The band of the Si-O stretch of OH bonded to Si (mixed with the bend of OH bonded to Si; motion of the slab's own bonds; the lower in wavenumber of 2 such; 2 modes per cell) at the reacting site after the step Ru(chd)(CO)3 → Ru(chd)(CO)2* + CO (chd = 1,3-cyclohexadiene) on (101)-oriented alpha-cristobalite SiO2 with 4.9 Q3 Si-OH surface sites per nm² (1.6 nm² cell) was studied in PBEsol (remark: the product may have lower forms), where its average bond length for the stretching mode equals 1.635 Å.